First-principles data

Crystal, Symmetry, Method, Remark, Result
orthorhombic Zn3CdSeTeS2, "Pmm2, #25", DD-RSH-CAM, -, computed smallest valence-to-conduction band gap at the same k-point 2.143 eV
cubic Cu2YMg, "Fm-3m, #225", HSE06, -, mean atomic volume 18.5 Å³ per atom
cubic PdCuP, "F-43m, #216", PBEsol, -, bulk elastic modulus 160 GPa
tetragonal Sc2CuLiS4, "I-42m, #121", LDA, doubtful, orientationally averaged effective hole mass (harmonic average) 1.892 m_0